1. RbAlS₂ [P4₂/m]: r2SCAN meta-GGA hole mass (harmonic mean over directions) 1.623 m_e, median energy of the optical transitions 7.900 eV, energy relative to the Immm structure 20.62 meV/atom
2. Pb₃Zn₂S₅ [I4/mmm]: r²SCAN+rVV10 hole mass (harmonic mean over directions) 0.359 m_e
3. C18H10Cl2O2S2 [P-1], at 1.5 GPa: rVV10 (remark: doubtful) hole mass (harmonic mean over directions) 3.764 m_e
4. MgZn₅S₃Te₃ [P3m1]: GLLB-SC hole mass (harmonic mean over directions) 0.306 m_e
5. C₃ClN [P2₁/m]: MN15-L (remark: doubtful) hole mass (harmonic mean over directions) 1.682 m_e
6. HfAl₂F₈ [C2/m], under biaxial strain of -2% in the (010) plane: DFT (PBEsol) hole mass (harmonic mean over directions) 1.924 m_e, energy relative to the unstrained cell 7.101 meV/atom, mean in-plane stress, positive in tension -3.812 GPa
7. CsMg₄SbAs₂ [P4/mmm]: DFT-LDA hole mass (harmonic mean over directions) 0.392 m_e, shear modulus (Hill average) 20.93 GPa, Young's modulus (Hill average) 51.71 GPa, elastic constant C11 79.40 GPa, elastic constant C12 17.53 GPa
8. Sr₃NiO₄ [Pm3̄m]: r²SCAN+rVV10 (remark: not the ground state) hole mass (harmonic mean over directions) 0.955 m_e, largest spin moment on one atom 1.658 μB